Within r2SCAN, the (11-23) facet of FeMn3Si4 (R3) is found to have a surface energy γ of 1.90 J/m2.

Within r2SCAN+rVV10, HfOS (P213) is found to have a formation energy of -2.85 eV per atom.

Within r2SCAN+DMFT at 600 K with a fixed double counting, Heusler SnMnNi2 is found to have a proportion of states on the magnetic ions at the poorer edge of the DMFT band gap, defined as 0 if the gap is absent or set by a broad band of 0.00 %.

InNbO3 (R3m) was studied in HSE06, where its computed bandgap equals 1.30 eV.

CuP2 (copper diphosphide) (P21/c) was studied in r2SCAN, where its density equals 4.35 g/cc, its energy above the convex hull of competing phases equals -23 meV atom⁻¹ and its cohesion energy equals 3.72 eV per atom. Experiment gives it a density of 4.2 g/cm³.

Within r2SCAN, the (1 0 3) facet of Ga5Co2Nd (Immm) (non-spin-polarized) is found to have a surface energy γ of 1.26 J/m2.

chalcopyrite CuBSe2 was studied in r2SCAN, where its magnetic moment per atom equals 0.00 μB per atom.

Within r2SCAN+rVV10, Zn2MgTe3 (Cc) is found to have a computed Eg^dir of 2.17 eV.

Na10O3Cl4 (I4/mmm) was studied in r2SCAN, where its density equals 2.21 g/cc, its energy above the convex hull of competing phases equals 11 meV atom⁻¹ and its cohesion energy equals 3.13 eV per atom.

NbCoLaCaO6 (Pc) was studied in HSE06, where its magnetic moment per atom equals 0.00 μB per atom.

AuGa2 (Fm-3m) was studied in r2SCAN, where its formation energy equals -0.23 eV per atom.

Within the RPA on formation and cohesion (on r2SCAN's orbitals), BaSn (Cmcm) is found to have a RPA atomization energy per atom of 3.38 eV per atom.